a-InGaZnO$_4$ (cooling rate 3 K/ps), O atom (neighbours Zn at 1.88 Å (which has 4 O), Ga at 1.93 Å (5 O), Zn at 1.93 Å (4 O)), defect-free, melt-quenched sample 3, broadened by 1 eV, energy scale aligned to the experimental peak of ZnO by LAK with a full core hole on r²SCAN geometries (remark: such values missed their lab check; a learned potential made the glass) => O K-edge absorption threshold (taken at a cross-section of 0.25 Mb) 531.90 eV, centroid energy of the O K-edge absorption spectrum between 528 and 548 eV 539.11 eV, position of the 1st of 4 absorption peaks at the O K edge 534.0 eV, absorption peak position E$_{peak}$ at the O K edge (peak 2 of 4) 538.8 eV, energy of the 3rd of 4 peaks in the O K-edge XAS spectrum 540.9 eV, position of the 4th of 4 absorption peaks at the O K edge 545.4 eV